Simulation summary

Calculations on the (001) facet of CuAu-ordered GaAlAs2 in P-4m2 (half a plane of Ga termination above As) with r2SCAN meta-GGA yield an empty surface states below conduction bottom of 0.42 eV and a tensile surface stress averaged over directions of 0.0 N/m. With r2SCAN+U, we obtain for the (001) facet of Co(VO)2(PO4)2 in P21/c (O termination above half a plane of P and 2 O) an empty surface states below conduction bottom of 0.19 eV and a tensile surface stress averaged over directions of 0.3 N/m. Calculations on the (100) facet of ZnBe3Se4 in P-43m (half a plane of Be termination above 2 Se) with r2SCAN meta-GGA yield an empty surface states below conduction bottom of 0.41 eV and a tensile surface stress averaged over directions of -0.7 N/m. With r2SCAN meta-GGA, we obtain for the (11-1) facet of Sr3Ta2O8 in C2/c (Sr (out of SrO) termination above O (out of SrO) and O) an empty surface states below conduction bottom of 0.35 eV and a tensile surface stress averaged over directions of 1.1 N/m. With r2SCAN meta-GGA, we obtain for the (110) facet of RhTaO4 in I41md (2 O termination above RhTa) an empty surface states below conduction bottom of 0.49 eV and a tensile surface stress averaged over directions of 0.1 N/m. With r2SCAN meta-GGA, we obtain for the (11-24) facet of Ba3(BO3)As in P63/mmc (BaO termination above BaBOAs) an empty surface states below conduction bottom of 0.41 eV and a tensile surface stress averaged over directions of -0.4 N/m. With r2SCAN meta-GGA, we obtain for the (10-11) facet of 2H-copper scandium oxide in P63/mmc (half a plane of Sc termination above O) an empty surface states below conduction bottom of 0.79 eV and a tensile surface stress averaged over directions of 0.0 N/m. Calculations on the (100) facet of BaAg2O2 in I41/amd (half a plane of Ag termination above BaAgO2) with r2SCAN meta-GGA yield an empty surface states below conduction bottom of 0.70 eV and a tensile surface stress averaged over directions of 1.0 N/m. With r2SCAN+rVV10, we obtain for the (10-2) facet of monoclinic MnSb2S4 in C2/m (S termination above S, S and Sb) an empty surface states below conduction bottom of 0.56 eV and a tensile surface stress averaged over directions of 0.6 N/m. Calculations on the (010) facet of α-iron tetraphosphide (2 P termination above Fe, 2 P, 2 P, Fe, 2 P, 2 P and Fe) with r2SCAN meta-GGA yield an empty surface states below conduction bottom of 0.48 eV and a tensile surface stress averaged over directions of 0.9 N/m. With r2SCAN meta-GGA, we obtain for the (100) facet of RuSi2 in Cmce (Ru termination above 4 Si) an empty surface states below conduction bottom of 0.77 eV and a tensile surface stress averaged over directions of 2.5 N/m. Calculations on the (001) facet of LaBN2 in P-1 (LaN termination above N) with r2SCAN meta-GGA yield an empty surface states below conduction bottom of 0.52 eV and a tensile surface stress averaged over directions of -0.2 N/m. With r2SCAN+U, we obtain for the (111) facet of Fe3F8·2H2O in P-1 (2 H termination above O, half a plane of F and F) an empty surface states below conduction bottom of 0.24 eV and a tensile surface stress averaged over directions of 0.6 N/m. Calculations on the (110) surface of HgWO4 in C2/c (ending in half a plane of Hg over O) with r2SCAN meta-GGA yield an empty surface states below conduction bottom of 0.13 eV and a tensile surface stress averaged over directions of 1.1 N/m. Calculations on the (101) facet of BaDy2PdO5 in P4/mbm (Dy termination above 2 O) with r2SCAN meta-GGA (remark: 4f levels left out) yield an empty surface states below conduction bottom of 1.40 eV and a tensile surface stress averaged over directions of 0.4 N/m. Calculations on the (111) facet of BaCu3O4 in Cmmm (O termination above Cu) with r2SCAN meta-GGA yield an empty surface states below conduction bottom of 0.17 eV and a tensile surface stress averaged over directions of 0.1 N/m. Calculations on the (100) facet of Ba2Ag(PO4)2 in C2/m (half a plane of Ag termination above O) with r2SCAN meta-GGA yield an empty surface states below conduction bottom of 0.24 eV and a tensile surface stress averaged over directions of 0.3 N/m. With r2SCAN meta-GGA, we obtain for the (100) surface of Ga3AlP4 in P-43m (ending in half a plane of Ga over 2 P) an empty surface states below conduction bottom of 0.63 eV and a tensile surface stress averaged over directions of -0.2 N/m. Calculations on the (110) surface of Ga2SiSe in I-42d (ending in Ga over SiSe) with r2SCAN meta-GGA yield an empty surface states below conduction bottom of 0.25 eV and a tensile surface stress averaged over directions of 0.6 N/m. With r2SCAN meta-GGA, we obtain for the (11-20) facet of wurtzite beryllium telluride (BeTe termination above BeTe) an empty surface states below conduction bottom of 0.16 eV and a tensile surface stress averaged over directions of 0.2 N/m. With r2SCAN meta-GGA, we obtain for the (10-1) surface of ErO(OH) in P21/m (ending in H over O) (remark: 4f levels left out) an empty surface states below conduction bottom of 0.11 eV and a tensile surface stress averaged over directions of 1.4 N/m. With r2SCAN+U, we obtain for the (001) facet of Fe(TeO3)F in P21/c (O termination above Te) an empty surface states below conduction bottom of 0.12 eV and a tensile surface stress averaged over directions of -0.4 N/m. With r2SCAN meta-GGA, we obtain for the (001) facet of Be2Sn2AsP3 in C2 (half a plane of As termination above Sn) an empty surface states below conduction bottom of 0.36 eV and a tensile surface stress averaged over directions of 1.9 N/m. With r2SCAN meta-GGA, we obtain for the (01-11) surface of Sr2MgH6 in P-3m1 (ending in 2 H over H) an empty surface states below conduction bottom of 0.12 eV and a tensile surface stress averaged over directions of 0.4 N/m. With r2SCAN+U, we obtain for the (001) facet of BaMnP2O7 in P21/c (O termination above Ba) an empty surface states below conduction bottom of 0.21 eV and a tensile surface stress averaged over directions of 0.7 N/m. Calculations on the (010) surface of MgBeO2 in Pna21 (ending in O over MgBe) with r2SCAN meta-GGA yield an empty surface states below conduction bottom of 0.63 eV and a tensile surface stress averaged over directions of 0.2 N/m. Calculations on the (10-10) surface of w-BN in P63mc (ending in BN over BN) with r2SCAN meta-GGA yield an empty surface states below conduction bottom of 1.47 eV and a tensile surface stress averaged over directions of -0.1 N/m. Calculations on the (010) facet of CuSiF6·4H2O in P21/c (H termination above H and O) with r2SCAN+rVV10 yield an empty surface states below conduction bottom of 0.40 eV and a tensile surface stress averaged over directions of 0.7 N/m. With r2SCAN+rVV10, we obtain for the (110) facet of Al2BiSb in I-42d (Al2BiSb termination above Al2BiSb) an empty surface states below conduction bottom of 0.35 eV and a tensile surface stress averaged over directions of 0.6 N/m. Calculations on the (0001) facet of La2ZnSnO6 in R-3 (half a plane of Zn termination above LaO3) with r2SCAN meta-GGA yield an empty surface states below conduction bottom of 0.53 eV and a tensile surface stress averaged over directions of -0.8 N/m. Calculations on the (010) facet of C3H9F6N3O2V2 in P2221 (2 H termination above HC2 (out of H4C2), half a plane of H, half a plane of N, half a plane of H, 2 N, 3 H (out of H4C2), 2 F, C and 2 F) with r2SCAN+U+rVV10 yield an empty surface states below conduction bottom of 0.12 eV and a tensile surface stress averaged over directions of 0.0 N/m. Calculations on the (001) facet of CaGe(PO4)2 in C2/m (half a plane of Ca termination above O) with r2SCAN meta-GGA yield an empty surface states below conduction bottom of 0.60 eV and a tensile surface stress averaged over directions of -0.4 N/m.